DFT results

HgZnSe (50% Hg)/InAlP (43.75% In) on In0.25Ga0.75As(110) / HSE06 + SOC (remark: this method failed a lab check: barrier for electrons) / conduction band offset (second layer relative to the first layer): 1.03 eV
cubic BaSnO3(110) on a cubic Y3Al5O12(110) substrate / r2SCAN+rVV10 / shortest interatomic distance across the interface: 1.76 Å